formula & space group & system & functional & remark & result \\
\hline
the product complex of the gas-phase protolysis TaH(CH3O)4 + H2 → TaH2(CH3O)3 + CH3OH & - & singlet & PBE0-D3(BJ)//ωB97X-D3(BJ) & not checked against measurements & enthalpy at 298 K with respect to the infinitely separated reactants 83.4 kJ mol⁻¹ \\
interstitial O near the Al₂O₃/Ga-terminated GaAs(001) interface & - & 8.1 Å into the GaAs from interface 2, the lower cation-terminated (001) face of GaAs against Al2O3, bonded to 1 As + 1 Ga at charge 0, bonded to 4 Ga at charge -2 & DFT-HSE06 & one site in one model; a metastable level; this method missed its lab check & ε(-1/-2) − E_VBM, GaAs 0.21 eV; CTL (-1/-2) depth below the GaAs CBM 1.04 eV; (-1/-2) charge transition level above the VBM of amorphous Al₂O₃ 3.01 eV; trap level (-1/-2) below E_C of a-Al₂O₃ 2.43 eV \\
Y substituting for Zn at the 180° domain wall on (21-30) in wurtzite ZnO & - & kinked IDB*, kink spacing 2½ cells, migrating by kink motion, charge state +1, one defect per 89 Å² of wall & r2SCAN+rVV10 & not checked against measurements; uncorrected for its images' field, which can attract the wall & defect binding energy at the domain wall, where positive values favour binding 0.152 eV; magnitude of ΔE between the domains on either side of the wall 0.000 eV \\
(100) surface of silicon, initially bare with p(2×2) buckled dimers, after addition of 13.5 fluorine atoms per square nanometer & - & one impact of a neutral 15 eV Ar atom, incident along the surface normal, impact point 0.1 Å from the centre of the widest gap among the topmost atoms, path 1.44 Å from F at 0.5 Å below the top and 0.89 Å from Si at 3.5 Å below the top, substrate at 0 K & r2SCAN molecular dynamics & not checked against measurements; one trajectory, not a mean & number of ruptured substrate bonds in the final configuration 0.00 \\
MgZn₃Se₄ & P-43m, No. 215 & point defect Hf_{Zn}, ordered alloy & DFT-r2SCAN & the spin is unsure & unpaired electron count at charge +2 0.0; unpaired electron count at charge +1 1; unpaired electron count at charge 0 0.0; on-site magnetic moment of Hf in the +1 charge state, integrated over the PAW sphere 0.61 μ_B \\
β-Ga2O3 & C2/m & Be on Ga's site next to Ge on Ga's site, in its lowest form at each charge & DD-r2SCAN & not checked against measurements & relaxation volume in charge state 0 -8.5 Å3; slope of the defect formation energy versus biaxial strain in the (001) plane (tensile positive) for charge state 0 128 meV/%; strain derivative of the defect formation energy under uniaxial tension along [100], charge state 0 10 meV/% \\
Y in place of Hf in a stack of (010) monoclinic HfO₂ between (110) Mo electrodes & - & d = 2.6 Å from the electrode's outermost plane, interface 1, 1 Mo + 5 O coordination, 9.4×10¹³ cm^-2 & DFT-r2SCAN & one site in one model; only its sign was checked against measurements & shift in electron barrier height (positive if the EWF increases) 0.09 eV \\
Pt(CH₂CHCH₂)₂* ⟶ Pt(CH₂CHCH₂)(CH₂CHCH)* + H* on a 17.7 nm⁻² Pt-precovered, Si-terminated PtSi(011) surface (b < a < c) & - & surface cell area 1.58 nm² & r2SCAN+rVV10//rev-vdW-DF2 & the same calculation in rev-vdW-DF2 missed its lab check on clean surfaces' barriers; DFT didn't follow the whole path; it binds differently on the clean surface & change in transition-state energy from the clean surface, with both energies relative to the gas 1.14 eV \\
H-terminated diamond(111), one H per top-layer C atom & - & etch step (*C)3CH + CH3(g) → (*C)3C• + CH4(g) (CH3• taking H), 0.88 nm² surface cell & r2SCAN+rVV10 & this method missed its lab check on barriers; semilocal DFT tends to lower or remove radicals' barriers & E_a (from the adsorbed state) 0.35 eV; ΔE_TS vs. isolated reactants 0.23 eV; E_a,rev (from adsorbed products) 0.66 eV \\
HfO2 & Pca21 & La on Hf's site next to Y on Hf's site, charge -1, spin 1/2, about C1 symmetry, nucleus: O with 3 Hf at 2.11 to 2.24 Å and 1 La at 2.43 Å, 4.59 Å from the atom with the most spin & r2SCAN on HSE06 geometries & this charge is never the stable one; the electron may be partly the host's own; in a test radical the isotropic part was over 25% off the all-electron value & isotropic part of the ¹⁷O hyperfine tensor -4.58 MHz; ¹⁷O dipolar hyperfine coupling T (A∥ = a_iso + 2T) -3.81 MHz \\
gas-phase ion-pair formation e⁻ + Hf(SiCl3)(NMe2)3 → Hf(NMe2)3⁺ + SiCl3⁻ + e⁻ & - & - & r2SCAN-D4//ωB97X-D3(BJ) & not checked against measurements & thermochemical reaction threshold ΔE(0 K) 5.89 eV \\
the third intermediate in the aqueous cleavage of the Al-As bond of Al(OH)2(H2O)-AsH2 (a cluster model of AlAs) by H3PO4 & - & 3 further explicit waters, etchant at 1 mol/L, a path on which the metal first binds the new group; at this point: with the bond whole and a new group other than water on the metal & B3LYP-D4/C-PCM & - & internuclear distance of the scissile Al–As bond to the leaving group 2.789 angstrom \\
amorphous In-Ga-Zn oxide (In:Ga:Zn = 3:2:1) & - & O atom (bonded to 2 In and 2 Ga; 2.69 Å from the defect) at an O vacancy (charge 0; the missing O was bonded to 2 In and 2 Ga; nearest metals Ga at 1.7 Å, Ga at 1.8 Å, In at 2.0 Å, In at 2.4 Å and In at 3.5 Å) & DFT-r2SCAN & such values missed their lab check; a learned potential made the glass; includes a lasting rearrangement of the glass & ¹⁷O C_Q -3.48 MHz; asymmetry η_Q of the quadrupole coupling tensor 0.86 \\
Ge(111)-2×2 adatom surface, otherwise clean & - & reaction I* + H* → HI(g) (recombinative desorption) at an adatom and the nearest rest atom (Ge-I and Ge-H), 1.66 nm² surface cell & HSE06-D3(BJ)//r2SCAN+rVV10 & r2SCAN+rVV10 missed its lab check on barriers; no saddle was found & activation energy 1.86 eV \\
α-cristobalite SiO2(101) with 4.9 single silanols per nm² & - & reaction La-O-H* + SiH(NMe2)3 → La-O-SiH(NMe2)2* + HNMe2 (next cycle's ligand exchange; following O-H* + LaCp3 → O-La(C5H5)2* + CpH and then O-La(C5H5)2* + H2O → O-La(C5H5)(OH)* + CpH and then O-La(C5H5)(OH)* + H2O → O-La(OH)2* + CpH; the grafted La is bonded to two O and two OH of the surface), 1.63 nm² cell & HSE06-D3(BJ)//r2SCAN+rVV10 & the reference surface relaxed to a lower form; the starting fragment isn't quite the equation's & theoretical E_gap (thin slab, incl. surface states, before reaction) 6.65 eV; ε_HOMO of the starting slab relative to the vacuum level -7.89 eV; E_LUMO of the slab vs. vacuum (before the step) -1.24 eV; theoretical HOMO–LUMO gap of the thin slab after reaction (including surface states, any gaseous by-product removed) 5.38 eV; vacuum-aligned highest occupied eigenvalue of the slab in the final state without any gas-phase product -6.02 eV; position of the reacted slab's lowest empty electronic state relative to E_vac after release of any product gas -0.64 eV \\
acidic Si–O hydrolysis (cluster: Si(CH₃)(OH)₂-OSiH₃, model for: low-k SiCOH, etchant: aq. H₃O⁺) & - & extra explicit waters: 6, etchant: 1 M, mechanism: associative & ωB97M-V/SMD//B3LYP-D4 & this method missed its lab check; probably too high, as the hydronium must stay beside the bond & Gibbs energy change ΔG for forming the prereaction complex from the separated reactants at 25 °C 15.8 kJ mol⁻¹; relative Gibbs energy of TS1 (Si-O bond forming and H transfer, 25 °C, separated reactants taken as zero) 72.0 kJ mol⁻¹; relative Gibbs energy of the intermediate adduct (25 °C, separated reactants taken as zero) 70.9 kJ mol⁻¹; Gibbs free energy change ΔG on going from the separated reactants to the second TS (Si–O scission) at 25 °C 74.7 kJ mol⁻¹; G(product complex) − G(separated reactants) at 25 °C 37.9 kJ mol⁻¹ \\